LDA gives monolayer AlInSSe₂ in the α-In₂Se₃ structure (bottom to top: Se-Al-S-In-Se) (homogeneous switching at fixed cell, polar state with the fourfold cation beneath) (remark: not checked against measurements) a forward switching barrier from the polar form of 239.57 meV per 5-atom cell and a reverse switching barrier (reversed → polar) of 74.86 meV per 5-atom cell.
r²SCAN+rVV10 gives a single quintuple layer of Al₂SSe₂ in the α-In₂Se₃ type with Se-Al-S-Al-Se atomic sheets from the bottom (coherent switching, fixed cell) (remark: not checked against measurements) a switching energy barrier of 217.88 meV per 5-atom cell.
r²SCAN+rVV10 predicts that monolayer GaInSe₂Te in the α-In₂Se₃ structure (bottom to top: Se-Ga-Te-In-Se) (homogeneous switching at fixed cell, polar state with the fourfold cation beneath) (remark: not checked against measurements; rough, as the gap is nearly or fully closed; the gap closes away from the polar form, so it's sensitive to the k-mesh) has a forward switching barrier from the polar form of 293.02 meV per 5-atom cell and a reverse switching barrier (reversed → polar) of 3.64 meV per 5-atom cell.
HSE06 on r²SCAN+rVV10 geometries predicts that an α-In2Se3-type monolayer of Al2Te3 (uniform polarization reversal at fixed lattice) (remark: not checked against measurements; may be much lower on another path; not at this method's own saddle) has a switching energy barrier of 147.05 meV per 5-atom cell.